Simulation summary

Formula & Theory & Remark & d-band center position of W in the first atomic layer, with E$_F$ as zero [eV] & d-band center position of Zn in the first atomic layer, with E$_F$ as zero [eV] \\
\hline
W(110) with 25% of its top-layer atoms replaced by Zn & r²SCAN+rVV10 & the added element's arrangement is assumed & 0.06 & -6.69 \\